Q: What does PET-MAD-S 1.6 (machine-learned potential) give for B4PN3 (space group P-43m) (remark: without LO-TO splitting)?
A: The maximum zone-center phonon frequency (no LO-TO splitting) is 1163 1/cm.

Task: estimate the DFT (r2SCAN) result for MoSSe (space group P63mc) (remark: doubtful: it includes the strain energy of another functional's geometry).
Answer: ΔE<sub>f</sub> -0.84 eV per atom

Task: estimate the EAM (force field) result for Pd<sub>2</sub>CuAg (space group C2/m).
Answer: cell volume per atom 14.7 Å³/atom

Task: estimate the DFT-PBEsol result for AgF (space group Pm-3m) (remark: doubtful).
Answer: electronic DOS in a window of about ±0.2 eV centered on the Fermi energy 0.147 states/eV per atom

Q: What does PBE+U give for Li<sub>2</sub>CoOF<sub>2</sub> (space group P4/nmm)?
A: The cell volume per atom is 9.1 Å³/atom.

Task: estimate the DFT-PBE result for ScCrH2 (space group Pmmm) (on the lattice of ScVH2).
Answer: electronic DOS in a window of about ±0.2 eV centered on the Fermi energy 0.581 states/eV per atom, average band velocity magnitude at E<sub>F</sub> 2.824 10⁵ m/s, spin polarisation near the Fermi level -1.19 % and maximum site-projected spin moment 2.291 Bohr magnetons

Q: What does DFT-PBE give for CuCdGa4Bi4 (space group C222) (at 4.5 GPa)?
A: The electronic DOS in a window of about ±0.2 eV centered on the Fermi energy is 0.418 states/eV per atom.

Task: estimate the DFT-PBEsol result for Pb<sub>5</sub>S<sub>3</sub>Se<sub>2</sub> (space group R-3m) (+1.5% biaxial strain parallel to (0001)).
Answer: ε<sub>⊥</sub> (normal to the (0001) plane) -1.646 %